Compound & System & Functional & Remark & Quadrupole coupling C_Q of ¹⁷O [MHz] \\
\hline
amorphous InGaZnO4 of low density (5.53 g/cm³) & O atom (bonded to 2 In and 1 Zn; 2.56 Å from the defect) at an O vacancy holding one H (charge -1; as H on metal; the missing O was bonded to 3 In and 1 Zn; nearest metals In at 1.7 Å, Zn at 2.0 Å, In at 2.5 Å, In at 2.7 Å and In at 2.8 Å) & HSE06 on r2SCAN geometries & such values missed their lab check; a learned potential made the glass; it may ionize in a larger cell; metals trap two of the electrons, and in HSE06 such forms are almost never as stable as charge +1 & 4.44 \\